Ag2AlInTe4 (space group I-4) was studied in rSCAN (remark: doubtful: it includes the strain energy of another functional's geometry), where its formation energy equals -0.40 eV/atom.